{"formula": "SrPdAuAl2 intermetallic", "sg": "P4/nmm", "xc": "r2SCAN meta-GGA", "average volume of strontium atoms by Bader partitioning [Å^3]": 18.4, "average volume of palladium atoms by Bader partitioning [Å^3]": 27.2, "average volume of gold atoms by Bader partitioning [Å^3]": 37.2, "average volume of aluminum atoms by Bader partitioning [Å^3]": 10.1}
{"formula": "Ra4PbO5", "sg": "I4", "xc": "r2SCAN meta-GGA", "average volume of radium atoms by Bader partitioning [Å^3]": 28.2, "average volume of lead atoms by Bader partitioning [Å^3]": 25.7, "average volume of oxygen atoms by Bader partitioning [Å^3]": 17.1}
{"formula": "C28H36N12", "sg": "P-1", "xc": "r²SCAN+rVV10", "average volume of carbon atoms by Bader partitioning [Å^3]": 9.1, "average volume of hydrogen atoms by Bader partitioning [Å^3]": 6.6, "average volume of nitrogen atoms by Bader partitioning [Å^3]": 13.3}
{"formula": "barium ruthenium nitride (Ba3RuN3)", "sg": "P63/m", "xc": "r2SCAN meta-GGA", "average volume of barium atoms by Bader partitioning [Å^3]": 28.8, "average volume of ruthenium atoms by Bader partitioning [Å^3]": 20.5, "average volume of nitrogen atoms by Bader partitioning [Å^3]": 17.2}
{"formula": "Ag3PdCl8", "sg": "R-3m", "xc": "r²SCAN+rVV10", "average volume of silver atoms by Bader partitioning [Å^3]": 19.1, "average volume of palladium atoms by Bader partitioning [Å^3]": 12.6, "average volume of chlorine atoms by Bader partitioning [Å^3]": 26.6}
{"formula": "LaGa2Al intermetallic", "sg": "Cmcm", "xc": "r2SCAN meta-GGA", "average volume of lanthanum atoms by Bader partitioning [Å^3]": 23.6, "average volume of gallium atoms by Bader partitioning [Å^3]": 23.1, "average volume of aluminum atoms by Bader partitioning [Å^3]": 17.7}
{"formula": "Sr6IrAu2 intermetallic", "sg": "Pnnm", "xc": "r2SCAN meta-GGA", "average volume of strontium atoms by Bader partitioning [Å^3]": 31.8, "average volume of iridium atoms by Bader partitioning [Å^3]": 55.7, "average volume of gold atoms by Bader partitioning [Å^3]": 57.8}
{"formula": "Sr3Pd3Cu intermetallic", "sg": "C2/m", "xc": "r2SCAN meta-GGA", "average volume of strontium atoms by Bader partitioning [Å^3]": 20.4, "average volume of palladium atoms by Bader partitioning [Å^3]": 31.0, "average volume of copper atoms by Bader partitioning [Å^3]": 18.8}